{"formula": "AlBNAs", "sg": "Pmm2", "case": "at 12 GPa", "xc": "GGA-PBEsol", "volume [Å³/atom]": 11.3}